Computed values

[r²SCAN] SrSm3Mn4O12 (Pm, monoclinic) (remark: 4f moments left out): largest atomic moment = 3.20 μB, magnetisation = 0.77 T, size of the spin polarisation at Fermi level = 100 %, lead of parallel spins over the best other order = 68 meV per magnetic atom
[r2SCAN+U] Li2Mn3F8 (R-3m, rhombohedral) (remark: the magnetic order is undecided): largest atomic moment = 4.26 μB, magnetisation = 1.09 T, lead of parallel spins over the best other order = 0.0 meV per magnetic atom
[r²SCAN] NpO2 (Fm-3m): largest atomic moment = 2.69 μB, magnetisation = 0.87 T, lead of parallel spins over the best other order = 12 meV per magnetic atom
[r2SCAN+rVV10] KV5Te8 (C2/m, monoclinic): largest atomic moment = 2.07 μB, magnetisation = 0.32 T, size of the spin polarisation at Fermi level = 94 %, lead of parallel spins over the best other order = 16 meV per magnetic atom
[r2SCAN+U] MnSe2O5 (C2/c, monoclinic): largest atomic moment = 4.26 μB, magnetisation = 0.00 T, lead of parallel spins over the best other order = -3 meV per magnetic atom
[r²SCAN] Bi5Ir2O12 (C2/m): largest atomic moment = 0.25 μB, magnetisation = 0.00 T, size of the spin polarisation at Fermi level = 0.00 %, lead of parallel spins over the best other order = -6 meV per magnetic atom
[r²SCAN] Ca2NiSi (Amm2, orthorhombic) (remark: the magnetic order is undecided): largest atomic moment = 0.15 μB, magnetisation = 0.00 T, size of the spin polarisation at Fermi level = 0.00 %, lead of parallel spins over the best other order = -1 meV per magnetic atom
[r²SCAN] YCo2Ga3 (Cmcm, orthorhombic): largest atomic moment = 0.88 μB, magnetisation = 0.00 T, size of the spin polarisation at Fermi level = 0.00 %, lead of parallel spins over the best other order = -15 meV per magnetic atom
[r²SCAN] Ba4Ga3Si (Pmm2, orthorhombic): largest atomic moment = 0.10 μB, magnetisation = 0.00 T, size of the spin polarisation at Fermi level = 0.00 %, lead of parallel spins over the best other order = -11 meV per magnetic atom
[r²SCAN] Mn3GeC (Pm-3m, cubic): largest atomic moment = 3.00 μB, magnetisation = 0.00 T, size of the spin polarisation at Fermi level = 0.00 %, lead of parallel spins over the best other order = -57 meV per magnetic atom
[r²SCAN] K2AgF4 (P21/c) (remark: the magnetic order is undecided): largest atomic moment = 0.57 μB, magnetisation = 0.09 T
[r²SCAN] SmFe2H6 (P6/mmm, hexagonal) (remark: 4f moments left out): largest atomic moment = 2.04 μB, magnetisation = 0.00 T, size of the spin polarisation at Fermi level = 0.00 %, lead of parallel spins over the best other order = -33 meV per magnetic atom
[r²SCAN] LaNiIrO6 (P312, trigonal): largest atomic moment = 0.81 μB, magnetisation = 0.00 T, lead of parallel spins over the best other order = -13 meV per magnetic atom
[HSE06] alpha-MnMoO4 (C2/m): largest atomic moment = 4.20 μB, magnetisation = 0.00 T, lead of parallel spins over the best other order = -5 meV per magnetic atom
[HSE06] Ca4MnO5 (C2/m, monoclinic): largest atomic moment = 4.36 μB, magnetisation = 0.00 T, lead of parallel spins over the best other order = -5 meV per magnetic atom
[PBEsol] PrCo2In (Pmma, orthorhombic) (remark: 4f moments left out; the magnetic order is undecided): largest atomic moment = 1.33 μB, magnetisation = 0.34 T, size of the spin polarisation at Fermi level = 65 %, lead of parallel spins over the best other order = 3 meV per magnetic atom
[HSE06] Gd3RuO7 (Cmc2_1, orthorhombic): largest atomic moment = 6.88 μB, magnetisation = 0.00 T, lead of parallel spins over the best other order = -5 meV per magnetic atom
[r²SCAN] ScTiCo2 (Fm-3m, cubic): largest atomic moment = 1.29 μB, magnetisation = 0.21 T, size of the spin polarisation at Fermi level = 75 %
[r²SCAN] Ca5Ga2N4 (Cmce, orthorhombic) (remark: the magnetic order is undecided): largest atomic moment = 0.04 μB, magnetisation = 0.04 T, size of the spin polarisation at Fermi level = 69 %
[r²SCAN] Ca4Ti4O11 (P1, triclinic): largest atomic moment = 0.30 μB, magnetisation = 0.10 T, size of the spin polarisation at Fermi level = 75 %, lead of parallel spins over the best other order = 20 meV per magnetic atom
[HSE06] SrCoRuO5 (P21/c): largest atomic moment = 1.73 μB, magnetisation = 0.00 T
[r²SCAN] MnCoCuGe2 (Pmma): largest atomic moment = 3.23 μB, magnetisation = 0.00 T, size of the spin polarisation at Fermi level = 0.00 %, lead of parallel spins over the best other order = -53 meV per magnetic atom
[r²SCAN] Cr8O21 (P-1, triclinic): largest atomic moment = 2.17 μB, magnetisation = 0.00 T, lead of parallel spins over the best other order = -30 meV per magnetic atom
[r²SCAN] Fe3Al2Ge (P-3m1, trigonal): largest atomic moment = 1.97 μB, magnetisation = 0.00 T, size of the spin polarisation at Fermi level = 0.00 %